methylated a-SiO2 slab modeling SiOCH, bearing 2.8 Si-CH3 groups and 1.4 OH groups per nm², reaction O-H* + MoCp2H2 → O-MoH2(C5H5)* + CpH (MoCp2H2 = bis(cyclopentadienyl)dihydridomolybdenum), surface cell area 1.45 nm², p = 10 Pa / transition-state theory on optB88-vdW//r2SCAN+rVV10 (remark: r2SCAN+rVV10 missed its lab check on sticking probabilities; one patch of a glass that a learned potential made; the slab may have a lower form) / log10 of the site-normalised net rate (s⁻¹) at 150 °C, parallel reactions not considered -9.6 / log10 of the site-normalised net rate (s⁻¹) at 250 °C, parallel reactions not considered -8.1 / log10 of the site-normalised net rate (s⁻¹) at 350 °C, parallel reactions not considered -7.1 / log10 of the site-normalised net rate (s⁻¹) at 450 °C, parallel reactions not considered -6.3
low-density non-crystalline InGaZnO4 (mass density 5.24 g/cm³), O atom (bonded to 2 In and 1 Zn; 2.97 Å from the defect) at an O vacancy (charge +2; the missing O was bonded to 1 In, 2 Ga and 1 Zn; nearest metals Ga at 1.9 Å, Ga at 2.0 Å, Zn at 2.1 Å, In at 2.5 Å and Zn at 3.7 Å) / HSE06 on r2SCAN geometries (remark: such values missed their lab check; a learned potential made the glass; includes a lasting rearrangement of the glass) / nuclear quadrupole coupling constant C_Q of ¹⁷O 4.31 MHz